DFT results

Task: estimate the r2SCAN meta-GGA result for Ti$_2$Zn$_2$In in Cmmm.
Answer: width of the photon-energy range with hyperbolic dispersion 0.00 eV and mean imaginary dielectric constant ε₂ due to interband transitions at wavelengths of 800 to 2500 nm 40

Q: What does r2SCAN+rVV10 give for LaIrSb$_2$ in Cmmm?
A: The maximum ρλ over the transport axes is 99.0 ×10⁻¹⁶ Ω m².